Simulation summary

| crystal | symmetry | system | method | result |
|---|---|---|---|---|
| calcite-type NiCO3 | - | temperature: 300 | DFT-HSE06 | share of the heat-carrying phonons' scattering that is by four-phonon collisions at 300 K by the Boltzmann equation in HSE06 6.8 %; free path beyond which half of the heat is carried at 300 K by the Boltzmann equation in HSE06 21.5 nm |
| tetragonal MnGa2S4 | #82 | temperature: 300 | DFT-HSE06 | share of the heat-carrying phonons' scattering that is by four-phonon collisions at 300 K by the Boltzmann equation in HSE06 9.7 %; free path beyond which half of the heat is carried at 300 K by the Boltzmann equation in HSE06 126.8 nm |
| monoclinic ScV2O6 | #8 | temperature: 300 | DFT-HSE06 | share of the heat-carrying phonons' scattering that is by four-phonon collisions at 300 K by the Boltzmann equation in HSE06 10.8 %; free path beyond which half of the heat is carried at 300 K by the Boltzmann equation in HSE06 4.8 nm |
| alpha-MnSO4 | - | temperature: 300 | DFT-HSE06 | share of the heat-carrying phonons' scattering that is by four-phonon collisions at 300 K by the Boltzmann equation in HSE06 16.0 %; free path beyond which half of the heat is carried at 300 K by the Boltzmann equation in HSE06 8.2 nm |
| monoclinic Ni2Mn3O8 | #12 | temperature: 300 | DFT-HSE06 | share of the heat-carrying phonons' scattering that is by four-phonon collisions at 300 K by the Boltzmann equation in HSE06 3.0 %; free path beyond which half of the heat is carried at 300 K by the Boltzmann equation in HSE06 107.2 nm |
| orthorhombic Ca2ZnAsN | #69 | temperature: 300, grain: 50 | DFT-HSE06 | share of the heat-carrying phonons' scattering that is by four-phonon collisions at 300 K by the Boltzmann equation in HSE06 19.8 %; free path beyond which half of the heat is carried at 300 K by the Boltzmann equation in HSE06 3.9 nm; share of the lattice thermal conductivity in HSE06 at 300 K that is left in grains of 50 nm 81.4 % |